Computed values

Within PBEsol on HSE06 geometries, Ba on Hf's site next to Nb on Hf's site in monoclinic HfO2 (P21/c) (charge 0, spin 1/2, about C1 symmetry, nucleus: O with 2 Hf at 2.00 to 2.06 Å, 1 O at 2.04 Å and 1 Ba at 2.45 Å, 2.04 Å from the atom with the most spin) (remark: this charge is never the stable one) is found to have an isotropic ¹⁷O HFCC of -46.3 MHz, an anisotropic ¹⁷O hyperfine coupling constant b (A∥ = a + 2b) of -64.6 MHz, a ¹⁷O NQCC of -5.46 MHz and a spin density integrated over the atom's Voronoi cell of 0.396 electrons.